DFT results

We ran r2SCAN+rVV10 on a (102)-oriented surface of tetragonal AgMg2AlTe4 [I-42m] and found that its ionisation energy is 5.63 eV.